Calculated properties

## ordered Hg₀.₂₅Cd₀.₅Zn₀.₂₅Te (112) in P4̄m2
the study of adsorption in HSE06 (starting from r²SCAN+rVV10's structures) results
adsorption energy of O by HSE06: 1.61 eV
adsorption energy of S by HSE06: -0.24 eV
adsorption energy of O less that of S by HSE06: 1.85 eV

## ordered Cd₀.₂₅Zn₀.₇₅Te (102) in I4̄2m
the study of adsorption in HSE06 (starting from r²SCAN+rVV10's structures) results
adsorption energy of O by HSE06: 2.07 eV
adsorption energy of S by HSE06: 0.75 eV
adsorption energy of O less that of S by HSE06: 1.33 eV

## Ta₄GeC₂Sb₂ (0001) in P6̄m2
the study of adsorption in HSE06 (starting from r²SCAN's structures) results
adsorption energy of O by HSE06: 1.57 eV

## InP (110)
the study of adsorption in HSE06 (starting from r²SCAN+rVV10's structures) results
adsorption energy of O by HSE06: 1.11 eV
adsorption energy of S by HSE06: 0.33 eV
adsorption energy of O less that of S by HSE06: 0.77 eV

## Ta3V6Hg2B16 in R-3m, (0001) surface
the study of adsorption in HSE06 (starting from r²SCAN's structures) results
adsorption energy of O by HSE06: 2.58 eV

## Mo₅InB₅ (010) in Cmmm
the study of adsorption in HSE06 (starting from r²SCAN's structures) results
adsorption energy of O by HSE06: 1.31 eV

## Mo6TlB6 in P-4m2, (001) surface
the study of adsorption in HSE06 (starting from r²SCAN's structures) results
adsorption energy of O by HSE06: 0.73 eV

## ordered GaSb₀.₅As₀.₅ (100) in Pna2₁
the study of adsorption in HSE06 (starting from r²SCAN+rVV10's structures) results
adsorption energy of O by HSE06: 1.19 eV
adsorption energy of S by HSE06: -0.04 eV
adsorption energy of O less that of S by HSE06: 1.23 eV